Simulation summary

compound  system  theory  remark  log10(rate/s⁻¹) per free site, from the gas at 1 Torr and 150 °C  log10(rate/s⁻¹) per free site, from the gas at 1 Torr and 250 °C  log10(rate/s⁻¹) per free site, from the gas at 1 Torr and 350 °C  log10 k_ads→TS (s⁻¹) at 150 °C, adsorbed state as reactant  log10 k_ads→TS (s⁻¹) at 250 °C, adsorbed state as reactant  log10 k_ads→TS (s⁻¹) at 350 °C, adsorbed state as reactant
amorphous SiO2 with 4.1 F per nm²  ligand transfer F* + SiHCl(CH3)2 → H* + SiFCl(CH3)2, which hands H to a top Si atom (originally bonded to 3 O and 1 F), 1.45 nm² cell  transition-state theory on r2SCAN+rVV10  this method missed its lab check on barriers; one patch of a glass that a learned potential made; the surface is metastable, as it has a lower form  -16.6  -13.4  -11.1  -10.0  -5.8  -3.0